Simulation summary

r2SCAN+rVV10 predicts that AcBr2F (space group R3m) has a lattice thermal conductivity in r2SCAN with dispersion forces at 300 K in the best direction of 4.7 W/(m K). r²SCAN gives Na2LiTaNb2O6 (space group R3m) a volume of 11 Å³ per atom.